Task: estimate the r²SCAN result for Mn2Fe3Pt3 (R3m).
Answer: density of states within about 0.4 eV of the Fermi level 0.609 states/eV per atom and largest spin moment on one atom 3.783 μB

Q: What does HSE12s give for W2MoCo2Ni7 (C2/m) (-4.5% biaxial strain in the (010) plane, other dimensions held)?
A: The density of states within about 0.4 eV of the Fermi level is 0.566 states/eV per atom.

Q: What does BEEF-vdW give for Nb3Co8Ag (P3m1) (at 12 GPa)?
A: The density of states within about 0.4 eV of the Fermi level is 1.210 states/eV per atom, the spin polarisation near the Fermi level is -8.64 % and the largest spin moment on one atom is 0.638 μB.

Task: estimate the LDA result for Sc8AsP3S4 (R-3m).
Answer: density of states within about 0.4 eV of the Fermi level 0.384 states/eV per atom

Q: What does mBEEF give for PtNi5Si6 (Pmm2)?
A: The density of states within about 0.4 eV of the Fermi level is 0.254 states/eV per atom.

Task: estimate the r²SCAN result for LaMn2GeSi (I4mm) (spins ferromagnetic).
Answer: density of states within about 0.4 eV of the Fermi level 0.606 states/eV per atom, spin polarisation near the Fermi level -30.32 % and largest spin moment on one atom 2.354 μB

Task: estimate the PBEsol result for Ti6Mo7 (R-3m).
Answer: density of states within about 0.4 eV of the Fermi level 1.021 states/eV per atom

Q: What does PBEsol give for Ta3Mn8Hg (P3m1)?
A: The density of states within about 0.4 eV of the Fermi level is 1.181 states/eV per atom, the spin polarisation near the Fermi level is 1.95 % and the largest spin moment on one atom is 0.719 μB.

Task: estimate the PBEsol result for V6Cr2Mo3In (Immm).
Answer: density of states within about 0.4 eV of the Fermi level 0.821 states/eV per atom

Q: What does r²SCAN give for Pd2InSn (Pmmm)?
A: The density of states within about 0.4 eV of the Fermi level is 0.385 states/eV per atom.

Task: estimate the LDA result for Mn3Si4 (I4/mmm) (spins ferromagnetic).
Answer: density of states within about 0.4 eV of the Fermi level 0.643 states/eV per atom

Q: What does r2SCAN-L give for AuCu2GaTe4 (Pmm2)?
A: The density of states within about 0.4 eV of the Fermi level is 0.564 states/eV per atom.

Q: What does r²SCAN give for ZrMnRh2 (P4/mmm)?
A: The density of states within about 0.4 eV of the Fermi level is 0.314 states/eV per atom and the largest spin moment on one atom is 3.952 μB.

Q: What does HSE06 give for Ni3Ti-type TiPt3 (+2% biaxial strain in the (0001) plane) (remark: doubtful: the average over energy may be far from the value at the Fermi level itself, and can even change the other way)?
A: The density of states within about 0.4 eV of the Fermi level is 0.223 states/eV per atom.

Q: What does MVS give for Mg6Zr3Sc5 (Amm2) (Amm2 order with 62% unlike pairs)?
A: The density of states within about 0.4 eV of the Fermi level is 0.765 states/eV per atom.

Task: estimate the r2SCAN+rVV10 result for Se (Cmme) (at 6 GPa).
Answer: density of states within about 0.4 eV of the Fermi level 0.516 states/eV per atom

Task: estimate the PBEsol result for Mn8Co10NiPd (I4/mmm) (at 5 GPa).
Answer: density of states within about 0.4 eV of the Fermi level 1.131 states/eV per atom, spin polarisation near the Fermi level 26.80 % and largest spin moment on one atom 2.654 μB

Q: What does HSE06 give for ordered Y3RhAl2.5Ga0.5Ge2 (Amm2)?
A: The density of states within about 0.4 eV of the Fermi level is 0.224 states/eV per atom.

Q: What does PBEsol give for Ti2CoNiGe2 (Pmc21)?
A: The density of states within about 0.4 eV of the Fermi level is 0.736 states/eV per atom, the shear modulus (Hill average) is 87.92 GPa, the Young's modulus (Hill average) is 226.6 GPa, the Poisson's ratio (Hill average) is 0.289, the longitudinal speed of sound in a polycrystal is 6.326 km/s and the transverse speed of sound in a polycrystal is 3.448 km/s.

Q: What does AM05 give for Mn2B (Fddd) (+3.6% shear strain between [001] and [100])?
A: The density of states within about 0.4 eV of the Fermi level is 0.969 states/eV per atom.

Task: estimate the optB88-vdW result for BaBiO3 (Pm-3m) (at 6 GPa) (remark: doubtful: the cells may differ in a second way, such as a distortion that only some of them made, so their differences needn't come from the stated change).
Answer: density of states within about 0.4 eV of the Fermi level 0.140 states/eV per atom

Q: What does PBEsol give for MnPd4Au (P-1)?
A: The density of states within about 0.4 eV of the Fermi level is 0.882 states/eV per atom, the highest zone-centre vibration of the computed cell is 213.2 cm⁻¹ and the largest spin moment on one atom is 3.924 μB.

Task: estimate the HSE06 result for Hf2NbVN4 (Cm).
Answer: density of states within about 0.4 eV of the Fermi level 0.176 states/eV per atom

Task: estimate the BEEF-vdW result for Fe2NiB (I-4).
Answer: density of states within about 0.4 eV of the Fermi level 0.837 states/eV per atom, spin polarisation near the Fermi level -42.86 % and largest spin moment on one atom 2.319 μB